DFT results

InGa2AlO6 (R3, rhombohedral), R3 order with 23% unlike pairs; DFT (PBE); mean atomic volume: 10.5 Å³/atom